Calculated properties

| Crystal | Symmetry | Theory | Result |
|---|---|---|---|
| C32H32Br2N4Pd | P-1 | r2SCAN+rVV10 | principal component of the electric field gradient at the bromine site 39.0 ×10²¹ V/m²; electric field gradient asymmetry η at the bromine nucleus 0.16; magnitude of the Br quadrupole coupling constant 291 MHz; highest ν_NQR(Br) 146 MHz |
| Ce₄UO₁₀ | I4/m, no. 87 | r2SCAN+U | average Ce Bader charge 2.38 e; average U Bader charge 2.87 e; average O Bader charge -1.24 e |
| Hf₃Nb₂Sn₃ | P6₃/mcm, no. 193 | r2SCAN | volume 21 Å³ per atom |
| Hf₂GaN | R3̄m, no. 166 | r2SCAN | DOS(E_F) (with SOC) 0.32 per eV per atom |